Simulation summary

the (31-44) twin boundary in WC-type TaN; PBEsol + Landauer transport (remark: the same calculation in r2SCAN missed its lab check on pure metals' clean boundaries; a lower structure may exist; sensitive to the cell, as the crystal has few channels); area-normalized resistance: 57.1 fΩ m²; mean electron reflection probability: 69.4 %; Landauer G/A: 0.01215 ×10¹⁵ S/m²